Computed values

manganese carbide (Mn4C) in Pm-3m, cubic by r²SCAN (remark: doubtful) => S-wave velocity of the polycrystalline material 2.666 km/s, Debye temperature from elastic constants 386.5 K
Cu2ZnGeTe4 in Aem2 by MACE-MPA-0 (machine-learned potential) => S-wave velocity of the polycrystalline material 1.748 km/s, Debye temperature from elastic constants 191.2 K
intermetallic Au2InSn in Cm, monoclinic by PET-OMat-S (machine-learned potential) => S-wave velocity of the polycrystalline material 0.760 km/s, Debye temperature from elastic constants 89.49 K
Mn2Co4AlGe in R-3m by PBEsol => S-wave velocity of the polycrystalline material 3.643 km/s, Debye temperature from elastic constants 540.5 K
CuGaSTe in Cc by r²SCAN => S-wave velocity of the polycrystalline material 2.481 km/s, Debye temperature from elastic constants 291.4 K
intermetallic PdZn in Pmmn, orthorhombic by r²SCAN => S-wave velocity of the polycrystalline material 1.798 km/s, Debye temperature from elastic constants 249.4 K
intermetallic Ta3Nb3W4Mo4 in Amm2, orthorhombic, Amm2 order with 67% unlike pairs by PBEsol => S-wave velocity of the polycrystalline material 2.669 km/s, Debye temperature from elastic constants 351.2 K
cesium palladium oxide (Cs2PdO2) in Immm, orthorhombic, on the lattice of Rb2PdO2 by r²SCAN => S-wave velocity of the polycrystalline material 2.337 km/s, Debye temperature from elastic constants 297.7 K
Cu2HgSiSe2Te2 in Aem2, orthorhombic by PET-MAD-S 1.6 (machine-learned potential) => S-wave velocity of the polycrystalline material 1.793 km/s, Debye temperature from elastic constants 203.8 K
niobium iron arsenide (NbFeAs) in P-62m, hexagonal by r²SCAN (remark: not the ground state; doubtful: it relaxed to a cell whose proportions differ from the given one's by over 8%) => S-wave velocity of the polycrystalline material 3.039 km/s, Debye temperature from elastic constants 414.8 K
Nb4W2Si3Ge in Imma, orthorhombic by PET-MAD-S 1.6 (machine-learned potential) => S-wave velocity of the polycrystalline material 3.336 km/s, Debye temperature from elastic constants 444.0 K
rhodium vanadium arsenide (Rh3VAs4) in Pm, monoclinic by r²SCAN => S-wave velocity of the polycrystalline material 2.786 km/s, Debye temperature from elastic constants 370.4 K
Cu2CdSnS2Se2 in C2, monoclinic by PET-MAD-S 1.6 (machine-learned potential) => S-wave velocity of the polycrystalline material 2.013 km/s, Debye temperature from elastic constants 237.3 K
intermetallic Fe5PtPdNi in Immm, orthorhombic by MACE-MPA-0 (machine-learned potential) => S-wave velocity of the polycrystalline material 2.413 km/s, Debye temperature from elastic constants 343.6 K
yttrium cobalt oxide (Y2Co2O5) in P42/m, tetragonal by PBEsol => S-wave velocity of the polycrystalline material 3.254 km/s, Debye temperature from elastic constants 485.5 K
zinc bromide (ZnBr3) in C2, monoclinic by vdW-DF2 (remark: doubtful: it relaxed to a cell whose proportions differ from the given one's by over 8%) => S-wave velocity of the polycrystalline material 1.291 km/s, Debye temperature from elastic constants 132.0 K